Relaxed structures from a DFT study of Rh(C2H4)2Cp adsorbed on Rh(211) precovered with 15.7 H per nm²

They can include metastable forms and reference structures, such as a clean host or a free molecule. Learned potentials proposed many of the starting structures, and made any amorphous part.

A slab (C9H41Rh121), relaxed in rev-vdW-DF2 with the first 60 atoms held:
171
Lattice="13.4753 0 0 -2.6951 13.2031 0 0 0 27.5" pbc="T T F"
Rh 6.738 0 6
Rh -0.27 1.32 6
Rh 6.199 2.641 6
Rh -0.808 3.961 6
Rh 5.66 5.281 6
Rh -1.347 6.601 6
Rh 5.121 7.922 6
Rh -1.887 9.242 6
Rh 4.582 10.562 6
Rh -2.426 11.883 6
Rh 2.156 0.44 6.778
Rh 8.624 1.76 6.778
Rh 1.617 3.081 6.778
Rh 8.085 4.401 6.778
Rh 1.078 5.721 6.778
Rh 7.546 7.042 6.778
Rh 0.539 8.362 6.778
Rh 7.007 9.682 6.778
Rh 0 11.002 6.778
Rh 6.468 12.323 6.778
Rh 11.05 0.88 7.556
Rh 4.043 2.2 7.556
Rh 10.511 3.521 7.556
Rh 3.504 4.841 7.556
Rh 9.972 6.161 7.556
Rh 2.965 7.482 7.556
Rh 9.433 8.802 7.556
Rh 2.426 10.122 7.556
Rh 8.894 11.443 7.556
Rh 1.887 12.763 7.556
Rh 0 0 8.334
Rh 6.468 1.32 8.334
Rh -0.539 2.641 8.334
Rh 5.929 3.961 8.334
Rh -1.078 5.281 8.334
Rh 5.39 6.601 8.334
Rh -1.617 7.922 8.334
Rh 4.851 9.242 8.334
Rh -2.156 10.562 8.334
Rh 4.312 11.883 8.334
Rh 8.894 0.44 9.112
Rh 1.887 1.76 9.112
Rh 8.355 3.081 9.112
Rh 1.347 4.401 9.112
Rh 7.816 5.721 9.112
Rh 0.808 7.042 9.112
Rh 7.277 8.362 9.112
Rh 0.27 9.682 9.112
Rh 6.738 11.002 9.112
Rh -0.269 12.323 9.112
Rh 4.312 0.88 9.89
Rh 10.78 2.2 9.89
Rh 3.773 3.521 9.89
Rh 10.241 4.841 9.89
Rh 3.234 6.161 9.89
Rh 9.702 7.482 9.89
Rh 2.695 8.802 9.89
Rh 9.163 10.122 9.89
Rh 2.156 11.443 9.89
Rh 8.624 12.763 9.89
Rh 13.191 1.322 10.643
Rh 6.188 2.638 10.635
Rh 12.649 3.955 10.642
Rh 5.65 5.281 10.638
Rh 5.116 7.92 10.631
Rh 11.572 9.242 10.63
Rh 4.566 10.561 10.634
Rh 11.031 11.881 10.643
Rh 4.03 13.202 10.644
Rh 12.109 6.592 10.654
Rh 2.137 0.436 11.415
Rh 8.599 1.762 11.43
Rh 1.593 3.072 11.431
Rh 8.071 4.412 11.438
Rh 1.044 5.7 11.413
Rh 7.529 7.022 11.445
Rh 0.52 8.354 11.398
Rh 6.981 9.67 11.429
Rh -0.024 11.005 11.41
Rh 6.452 12.319 11.418
Rh 11.056 0.87 12.194
Rh 4.038 2.198 12.2
Rh 10.518 3.544 12.218
Rh 3.497 4.831 12.212
Rh 9.956 6.159 12.222
Rh 2.974 7.492 12.201
Rh 9.445 8.792 12.201
Rh 2.417 10.127 12.182
Rh 8.879 11.455 12.193
Rh 1.879 12.767 12.203
Rh 12.898 2.673 12.989
Rh 5.902 3.953 12.987
Rh 5.361 6.611 12.999
Rh -1.597 7.934 12.981
Rh 4.81 9.236 13.023
Rh 11.298 10.526 12.999
Rh 4.282 11.871 13.021
Rh 10.749 13.194 13.019
Rh 6.449 1.313 13.062
Rh -1.079 5.3 13.056
H 1.993 5.692 13.105
Rh 1.851 1.759 13.749
Rh 8.383 3.09 13.725
Rh 0.811 7.068 13.749
Rh 7.295 8.357 13.738
Rh 0.252 9.653 13.705
Rh 8.9 0.422 13.768
Rh 6.717 10.996 13.778
Rh -0.314 12.294 13.767
Rh 7.78 5.716 13.962
H 6.64 2.83 14.15
Rh 1.189 4.378 14.064
H 5.999 5.348 14.105
H 0.127 1.429 14.169
H 5.54 8.04 14.159
H 4.96 10.643 14.195
H -2.029 11.931 14.186
H 4.534 13.165 14.206
Rh 9.156 10.123 14.448
Rh 10.786 2.187 14.455
Rh 3.761 3.503 14.49
Rh 2.623 8.817 14.476
Rh 2.129 11.41 14.489
Rh 4.268 0.855 14.567
Rh 3.299 6.186 14.631
Rh 9.7 7.482 14.613
Rh 8.661 12.763 14.649
Rh 10.197 4.815 14.724
H 11.409 8.093 14.68
H 5.89 1.175 14.764
H 11.977 5.079 14.761
H 8.998 1.817 14.924
H 2.098 3.035 14.945
H 7.397 9.751 14.947
H 0.378 11.078 14.928
H 2.507 0.498 14.959
H 6.926 12.412 14.968
H 11.734 1.054 15.428
H 9.581 11.525 15.434
H 11.082 3.518 15.516
Rh -1.092 6.712 15.458
H 9.896 8.999 15.502
H 4.411 2.296 15.575
H 3.776 4.857 15.627
H 4.47 6.563 15.593
H 2.88 7.511 15.649
H 2.836 10.192 15.551
H 2.212 12.793 15.584
H -0.137 3.377 16.027
C 7.535 5.01 16.015
C 0.561 4.224 16.104
H 6.629 4.407 16.087
C 7.568 6.44 16.072
H -0.382 9.309 16.093
H 6.685 7.072 16.171
H 8.499 12.731 16.201
C 8.854 4.512 16.427
C 8.904 6.873 16.499
H 1.49 3.923 16.608
C -0.274 8.367 16.641
C -0.027 5.423 16.729
C 9.676 5.642 16.738
H 8.999 3.511 16.831
H 0.748 8.127 16.939
H 0.727 6.037 17.243
H 9.001 7.732 17.166
C -1.384 7.844 17.308
H 11.14 8.375 17.263
H -0.831 5.138 17.432
H 10.53 5.607 17.409
H -1.253 7.173 18.161
